Computed values

monoclinic BiScO3 (space group P21/c)
functional: r2SCAN
elastic constant (C44): 44.9 GPa
elastic constant (C55): 58.3 GPa
elastic constant (C66): 60.7 GPa
elastic constant (C15): 14.7 GPa
elastic constant (C25): -8.1 GPa
elastic constant (C35): 1.9 GPa

orthorhombic CaYAu2Ga4 (space group Amm2)
functional: r2SCAN
elastic constant (C11): 140 GPa
elastic constant (C12): 73.3 GPa
elastic constant (C13): 39.9 GPa
elastic constant (C22): 165 GPa
elastic constant (C23): 48.9 GPa
elastic constant (C33): 177 GPa

AgNiO(AsO4) (space group P-1)
functional: r2SCAN+U
elastic constant (C24): 18.5 GPa
elastic constant (C25): 9.3 GPa
elastic constant (C26): -28.6 GPa
elastic constant (C34): 16.1 GPa
elastic constant (C35): 21.0 GPa
elastic constant (C36): 1.2 GPa

monoclinic La2NiRhO6 (space group C2/m)
functional: r2SCAN+U
elastic constant (C11): 250 GPa
elastic constant (C12): 118 GPa
elastic constant (C13): 150 GPa
elastic constant (C22): 273 GPa
elastic constant (C23): 126 GPa
elastic constant (C33): 255 GPa

triclinic GdCuW2O8 (space group P-1)
functional: r2SCAN
elastic constant (C44): 45.8 GPa
elastic constant (C55): 51.9 GPa
elastic constant (C66): 53.3 GPa
elastic constant (C14): -1.3 GPa
elastic constant (C15): 16.1 GPa
elastic constant (C16): -2.0 GPa

C14H14N4O6 (space group P-1)
functional: r2SCAN+rVV10
elastic constant (C44): 5.4 GPa
elastic constant (C55): 16.0 GPa
elastic constant (C66): 9.9 GPa
elastic constant (C14): 0.8 GPa
elastic constant (C15): 4.8 GPa
elastic constant (C16): 4.3 GPa

orthorhombic Ca3Al2N4 (space group P212121)
functional: r2SCAN
elastic constant (C11): 193 GPa
elastic constant (C12): 52.4 GPa
elastic constant (C13): 83.9 GPa
elastic constant (C22): 240 GPa
elastic constant (C23): 66.8 GPa
elastic constant (C33): 218 GPa

YMg2Sn3 (space group Cmmm)
functional: r2SCAN
elastic constant (C44): 12.8 GPa
elastic constant (C55): 24.1 GPa
elastic constant (C66): 27.5 GPa

monoclinic Hf2FeSi2 (space group C2/m)
functional: r2SCAN
elastic constant (C46): 0.6 GPa

tetragonal LaAu2Ge2 (space group P4/nmm)
functional: r2SCAN
elastic constant (C11): 131 GPa
elastic constant (C12): 84.3 GPa
elastic constant (C13): 88.9 GPa
elastic constant (C33): 136 GPa
elastic constant (C44): 37.5 GPa
elastic constant (C66): 33.0 GPa

monoclinic ZnCrF5 (space group C2/c)
functional: r2SCAN+U
remark: elastically unstable
elastic constant (C46): 10.8 GPa

tetragonal LiBa4CuO4(CO3)2 (space group I-42m)
functional: r2SCAN
elastic constant (C11): 148 GPa
elastic constant (C12): 37.2 GPa
elastic constant (C13): 49.6 GPa
elastic constant (C33): 123 GPa
elastic constant (C44): 29.4 GPa
elastic constant (C66): 37.5 GPa

monoclinic AgMn3O8 (space group C2/m)
functional: r2SCAN+U
elastic constant (C46): 10.0 GPa

monoclinic Pd2GaAl8 (space group C2/m)
functional: r2SCAN
elastic constant (C46): -0.8 GPa

monoclinic SrRhSi2 (space group P21/m)
functional: r2SCAN
elastic constant (C11): 205 GPa
elastic constant (C12): 72.8 GPa
elastic constant (C13): 47.0 GPa
elastic constant (C22): 162 GPa
elastic constant (C23): 70.0 GPa
elastic constant (C33): 172 GPa

tetragonal Ba3Hf2O7 (space group I4/mmm)
functional: r2SCAN
elastic constant (C11): 277 GPa
elastic constant (C12): 68.9 GPa
elastic constant (C13): 73.1 GPa
elastic constant (C33): 231 GPa
elastic constant (C44): 56.5 GPa
elastic constant (C66): 80.2 GPa

cubic Cu (space group Fm-3m)
functional: r2SCAN
elastic constant (C11): 202 GPa
elastic constant (C12): 144 GPa
elastic constant (C44): 91.5 GPa
observed: C11 168 GPa (fcc, single crystal), C12 121 GPa (fcc, single crystal), C44 75.4 GPa (single crystal, 298 K, adiabatic)

orthorhombic CoGa2Al6 (space group Immm)
functional: r2SCAN
elastic constant (C44): 69.5 GPa
elastic constant (C55): 21.3 GPa
elastic constant (C66): 75.5 GPa

tetragonal Pt12Ga3Sn (space group P4/mmm)
functional: r2SCAN
elastic constant (C11): 327 GPa
elastic constant (C12): 192 GPa
elastic constant (C13): 188 GPa
elastic constant (C33): 329 GPa
elastic constant (C44): 93.7 GPa
elastic constant (C66): 96.3 GPa

triclinic C20H14ClN (space group P-1)
functional: r2SCAN+rVV10
elastic constant (C24): -0.6 GPa
elastic constant (C25): 1.0 GPa
elastic constant (C26): 2.1 GPa
elastic constant (C34): 4.0 GPa
elastic constant (C35): 4.0 GPa
elastic constant (C36): -0.1 GPa

rhombohedral Sc2Te3 (space group R-3m)
functional: r2SCAN+rVV10
elastic constant (C11): 78.5 GPa
elastic constant (C12): 19.1 GPa
elastic constant (C13): 12.5 GPa
elastic constant (C33): 41.6 GPa
elastic constant (C44): 12.9 GPa
elastic constant (C14): -3.1 GPa

monoclinic Ca2NiCu (space group P21/m)
functional: r2SCAN
elastic constant (C11): 65.5 GPa
elastic constant (C12): 32.7 GPa
elastic constant (C13): 24.4 GPa
elastic constant (C22): 78.3 GPa
elastic constant (C23): 31.1 GPa
elastic constant (C33): 71.4 GPa

trigonal CaYCu2Ge2 (space group P-3m1)
functional: r2SCAN
elastic constant (C11): 162 GPa
elastic constant (C12): 57.9 GPa
elastic constant (C13): 56.2 GPa
elastic constant (C33): 71.0 GPa
elastic constant (C44): 45.8 GPa
elastic constant (C14): -0.2 GPa

orthorhombic Ta3Ru5 (space group Cmmm)
functional: r2SCAN
elastic constant (C44): 170 GPa
elastic constant (C55): 137 GPa
elastic constant (C66): 142 GPa